First-principles data

α-Al2O3(0001) (hydroxylated, bridging OH: 15.3 nm⁻²), loss peak (mostly the O-H stretch of OH bonded to two Al; the higher in wavenumber of 2 such) in the infrared difference spectrum (after less before, reacting groups only, field normal to the surface, 20 cm-1 line width) of the step O-H* + MoCl5 → O-MoCl4* + HCl, 1.4 nm² supercell by r2SCAN+rVV10 (remark: such values missed their lab check in r2SCAN+rVV10; the product may have lower forms) → harmonic frequency 3864 cm^-1
non-crystalline In–Ga–Zn oxide with [In]:[Ga]:[Zn] = 1:3:6, Ga atom (bonded to 5 O; 3.73 Å from the defect) at an O vacancy holding one H (charge -1; as H on metal; the missing O was bonded to 2 Ga and 2 Zn; nearest metals Ga at 1.3 Å, Zn at 1.8 Å, Zn at 2.0 Å, Zn at 3.1 Å and Ga at 3.6 Å) by r2SCAN meta-GGA (remark: such values missed their lab check; a learned potential made the glass; metals trap two of the electrons, and in HSE06 such forms are almost never as stable as charge +1; includes a lasting rearrangement of the glass) → nuclear quadrupole coupling constant C_Q of ⁷¹Ga 8.3 MHz, η_Q 0.61
non-crystalline Si3N4 with 4.3 surface NH2 and 4.3 surface NH per square nanometer, RuO4 adsorbed on a full inhibitor layer of octylphosphonic acid (bound by OctPO3H2 + NH2* → PC8H18O3* + NH3; 4.3 per nm²), 1.16 nm² surface unit cell by rev-vdW-DF2//r2SCAN+rVV10 (remark: not checked against measurements; one patch of a glass that a learned potential made; the slab has a lower form) → ΔE_ads for the molecularly adsorbed state (negative = stable) -0.28 eV
combined attack of HF(aq) and H3O⁺(aq) that cleaves the Si–N bond in silicon nitride modeled as the cluster Si(NHSiH3)2(NH2)-NHSiH3, 1 M pre-complexed etchant, +3 explicit H2O, associative route by ωB97M-V/SMD//B3LYP-D4 (remark: this method missed its lab check; probably overstates the barrier, as another protonated group would leave first; ωB97M-V's Si-N barriers are far below those from measured etch rates) → gas-phase electronic contribution to ΔG‡ at 25 °C 9.3 kJ/mol, contribution of implicit solvation to the free energy of activation at 25 °C 31.3 kJ/mol, zero-point component ΔE_ZPE of the Gibbs activation energy at 25 °C -7.0 kJ/mol, thermal enthalpy correction to ΔG‡ (excluding ZPE) at 25 °C 1.4 kJ/mol, entropic barrier −TΔS‡ at 25 °C -4.1 kJ/mol
gas-phase oxidative addition CuCp + Si2H6 → Cu(SiH3)2Cp by PBE0-D3(BJ)//ωB97X-D3(BJ) (remark: the same calculation in ωB97M-V missed its lab check on activation energies) → enthalpy of the singlet transition state relative to the separated reactants at 298 K -99.0 kJ/mol
W/N co-substituted anatase TiO2 with 1 W on the Ti sublattice and 2 N on the O sublattice per 8 f.u., space group Cm, lowest-energy configuration sampled, fully relaxed at zero pressure by DD-PBE0 on r2SCAN+rVV10 geometries (remark: not checked against measurements) → computed electronic band gap 2.7 eV
wurtzite Al0.75Sc0.25N doped with Zn on 6.25% of cation sites and charge-compensated by vacancies on 2.08% of the N sites, zero external stress, single Al33Sc12Zn3N47 SQS cell, concerted ferroelectric switching via layered hexagonal geometry by DFT-LDA (remark: not checked against measurements) → energy barrier to polarisation reversal, ΔE_b 85.3 meV per formula unit, reaction energy of polarization switching, E_final − E_initial, without dopant rearrangement 19.7 meV per formula unit
gas-phase reaction MoO(OtBu)4 → MoO(OtBu)3 + OtBu by a collision-limit estimate on ωB97M-V//PBE0-D3(BJ) (remark: not checked against measurements) → upper-bound log10 k(p→∞) at 200 °C, with k in s⁻¹ -4.3, upper-bound log10 k(p→∞) at 300 °C, with k in s⁻¹ 0.1, upper-bound log10 k(p→∞) at 400 °C, with k in s⁻¹ 3.3
single Zr adatom on suspended graphene with a tetravacancy made by removing one C atom and its three neighbours, each of its 6 edge atoms terminated by one H by rev-vdW-DF2 on r2SCAN+rVV10 geometries (remark: the same calculation in r2SCAN+rVV10 missed its lab check) → −ΔE_ads at the most stable site, relative to the free atom 4.13 eV, energy at the penetration transition state, referenced to the free atom -3.77 eV, ΔE at the most stable site, relative to an adatom on the defect-free sheet -1.97 eV, transition-state energy for passing through the sheet, relative to an adatom on the pristine sheet -1.62 eV
nickel monosilicide (Pnma), off-center O_Si by LAK + defect scattering theory (remark: not checked against measurements) → average residual resistivity per at.% over crystal directions, dilute limit 31.9 μΩ cm per at.%
amorphous InGaZnO4, O atom (bonded to 2 In, 1 Ga and 1 Zn; 2.77 Å from the defect) at an O vacancy (charge 0; the missing O was bonded to 3 In and 1 Zn; nearest metals Zn at 1.6 Å, In at 1.6 Å, In at 2.3 Å, In at 2.5 Å and Ga at 3.6 Å) by r2SCAN meta-GGA (remark: not checked against measurements; a learned potential made the glass; with the core hole its sign may differ) → initial-state chemical shift of the O 1s binding energy from its mean in the defect-free film -0.03 eV, initial-state oxygen 1s core-electron binding energy minus that of the same atom without the defect 0.29 eV
a-SiO2 with a free-OH surface coverage of 1.4 groups/nm², etch step (*O)3Si(OH) + HF(g) + NH3(g) → (*O)3SiF + H2O(g) + NH3(g) (HF replacing OH, with NH3 as the proton's relay), Si center with Si-O distances of 1.62, 1.64, 1.64 and 1.66 Å before reaction, 1.62 Å bond cleaved, 1.45 nm² simulation cell by HSE06-D3(BJ)//r2SCAN+rVV10 (remark: one patch of a glass that a learned potential made; one site of one small amorphous model; the surface is metastable, as it has a lower form) → computed gap between the highest occupied and lowest unoccupied levels of the thin slab before reaction, including surface states 6.89 eV, E_HOMO (slab, before reaction, vs. vacuum) -8.95 eV, slab conduction band minimum (CBM) including surface states, relative to vacuum, before reaction -2.05 eV
Ta(NH)I5 adsorbed on the N-terminated (10-11) surface of ε-TaN by rev-vdW-DF2 (remark: this method missed its lab check; a pose with a barely broken bond is lower; some starts fell apart, so it may be short-lived) → formation energy w.r.t. Ta(s) + HI(g) + NH3(g) + H2(g) -7.71 eV
H-capped silicon (100)-(2×1) surface, one H on each atom of the dimers, reaction RuCpEt(CO)2 → Ru(C5H5)(CO)2* + Et* (opening one of the surface's Si-Si bonds; RuCpEt(CO)2 = dicarbonyl(cyclopentadienyl)(ethyl)ruthenium), 1.18 nm² surface unit cell by HSE06-D3(BJ)//r2SCAN+rVV10 (remark: not checked against measurements) → E(adsorbed products) − E(separated reactants) -1.60 eV
half-monolayer (2×1) phase of O in triply coordinated sites on Mo(110), surface Mo atom (bonded to O and 10 Mo, and to Cl of the adsorbate; 1.1 Å below the adsorbate-free surface's top heavy atom; one of 4 alike) beside reacted Cl2 (split into 2 × Cl (on Mo)), θ = 0.89 nm⁻² by PBEsol ΔSCF on r2SCAN+rVV10 geometries (remark: other products may be lower) → Mo 3d5/2 binding energy (referenced to the Fermi level, calibrated to one measured line) 228.04 eV, ΔE_B(Mo 3d5/2) relative to the substrate line 0.14 eV
Ge substituting for S in free-standing monolayer 2H-MoS2 by r2SCAN+rVV10 (remark: such values missed their lab check) → transition level ε(-/2-) measured from the VBM 2.09 eV, transition level ε(-/2-) measured down from the CBM -0.32 eV, vacuum-referenced (-1/-2) charge transition level -4.07 eV